Experimentally, PdMn (P4/mmm) has an ordered moment of 4.4 μB (for Mn, neutron diffraction). PBE gives B2 PdMn [#221] (remark: not the ground state) an electronic density of states near the Fermi level (within about 0.2 eV) of 0.535 states/eV per atom, a mean Fermi speed of 6.264 10⁵ m/s, a spin polarization near the Fermi level of -38.79 % and a maximum site-projected spin moment of 3.975 μB.
PET-OMAD-S (machine-learned potential) gives Ti5CN4 [#166] a volume per atom of 9.4 Å³ per atom.